Calculated properties

CH2CH(CH2)O(a) → CH2CH(CH)O(a) + H(a) on the Ir(211) facet was studied in optB88-vdW//rev-vdW-DF2 (remark: not checked against measurements), where its reaction energy for separately adsorbed reactants and products equals -0.26 eV.
An O atom (bonded to H and C, and to Rh of the surface; donating an H bond to O) of intact adsorbed hexafluoroacetylacetone (enol) on adsorbate-free Rh (111) facet (surface concentration Γ = 1.01 nm⁻²) was studied in PBEsol ΔSCF on r2SCAN+rVV10 geometries (remark: not checked against measurements), where its core-level O 1s binding-energy shift (relative to O bonded to H and C in gaseous Hhfac, after adding the adsorbate-free surface's work function) equals -2.78 eV.